α-cristobalite SiO2(101) slab with single (Q3) silanols at a coverage of 4.9 nm⁻², C atom (in C8H19HfN2; bonded to 3 H and C; one of 4 alike) of the adsorbed product of the step O-Hf(NEt2)3* → O-Hf(NEt2)(NEtCHMe)* + HNEt2 (earlier: Hf(NEt2)4 binds at O-H and loses NEt2 as HNEt2), coverage 0.61 per nm² by HSE06 ΔSCF on r²SCAN+rVV10 geometries (remark: not checked against measurements; the product may have lower forms) => core-level C 1s binding-energy shift (relative to C bonded to 3 H and C in gaseous Hf(NEt2)4) -0.13 eV